At the rev-vdW-DF2 on r2SCAN+rVV10 geometries level, one triplet O2 molecule in As$_{2}$Se$_{3}$ glass (deepest energy well in a single cell, centered 2.81 Å from the closest atom of the undisturbed matrix, with a closest contact of 3.37 Å between O and Se) (remark: not checked against measurements; a learned potential made the glass; the search can miss sites where the gas takes an electron or reacts) shows an incorporation energy E$_{inc}$ (free-gas reference, negative means bound) of -0.18 eV. At the RPBE on r2SCAN geometries level, silicon-site niobium ($\mathrm{Nb_{Si}}$) in Ni$_{3}$Si (Pm$\bar{3}$m, #221) (rich limits from the elemental reference phases or the onset of spontaneous vacancy formation, neglecting secondary compound phases) (remark: not checked against measurements) shows a solution energy of Nb under Ni-rich conditions, relative to bulk Nb of -0.79 eV and a solution energy of Nb under Si-rich conditions, relative to bulk Nb of 0.92 eV. According to PBEsol on r2SCAN geometries, titanium-site scandium ($\mathrm{Sc_{Ti}}$) in TiSi (Pnma, #62) (rich limits from the elemental reference phases or the onset of spontaneous vacancy formation, neglecting secondary compound phases) (remark: not checked against measurements) has a solution energy of Sc under Ti-rich conditions, relative to bulk Sc of 0.20 eV and a solution energy of Sc under Si-rich conditions, relative to bulk Sc of -1.51 eV. At the PBEsol on r2SCAN geometries level, silicon-site antimony ($\mathrm{Sb_{Si}}$) in ZrSi$_{2}$ (Cmcm, #63) (lowest-energy inequivalent site) (remark: not checked against measurements) shows a dissolution energy of Sb with elemental bulk Sb and Si as reference states of 0.91 eV. According to RPBE on r2SCAN geometries, Sb on Hf's site in HfN (Fm-3m) (rich limits set by the pure elements or spontaneous vacancies, ignoring other compounds) (remark: not checked against measurements) has a solution energy of Sb under Hf-rich conditions, relative to bulk Sb of 6.47 eV and a solution energy of Sb under N-rich conditions, relative to bulk Sb of 5.70 eV. According to PBEsol on r2SCAN geometries, rhodium-site magnesium ($\mathrm{Mg_{Rh}}$) in RhAl (Pm$\bar{3}$m, #221) (remark: not checked against measurements) has a dissolution energy of Mg with elemental bulk Mg and Rh as reference states of 2.82 eV. At the optB86b-vdW on r2SCAN geometries level, La on Si's site in Ni2Si (Pnma) (remark: not checked against measurements) shows a dissolution energy of La with elemental bulk La and Si as reference states of 3.13 eV. At the PBE0-D3(BJ) on r2SCAN+rVV10 geometries level, one Kr atom in Zr$_{2}$Al$_{2}$O$_{7}$ glass (deepest energy well in a single cell, centered 1.58 Å from the closest atom of the undisturbed matrix, with a closest contact of 2.58 Å between Kr and O) (remark: not checked against measurements; a learned potential made the glass; bonds of the glass change) shows an incorporation energy E$_{inc}$ (free-gas reference, negative means bound) of 2.39 eV. According to PBEsol on r2SCAN geometries, K on Re's site in Re (P63/mmc) (remark: not checked against measurements; may not be converged with the cell's size) has a K defect formation energy (reference: elemental bulk K) of 7.75 eV. At the PBEsol on r2SCAN geometries level, nitrogen-site bismuth ($\mathrm{Bi_{N}}$) in TiTaN$_{2}$ (I4$_{1}$/amd, #141) (alloy with an ordered atomic arrangement) (remark: not checked against measurements) shows a heat of solution of bismuth (references: bulk Bi, N$_{2}$) of 12.27 eV. At the optB86b-vdW on r2SCAN geometries level, carbon-site aluminum ($\mathrm{Al_{C}}$) in HfC (Fm$\bar{3}$m, #225) (remark: not checked against measurements) shows an Al impurity formation energy, referenced to bulk Al and diamond of 4.90 eV. At the PBEsol on r2SCAN geometries level, aluminum-site lanthanum ($\mathrm{La_{Al}}$) in Ti$_{2}$AlC (P6$_{3}$/mmc, #194) (remark: not checked against measurements) shows a dissolution energy of La with elemental bulk La and Al as reference states of 1.79 eV.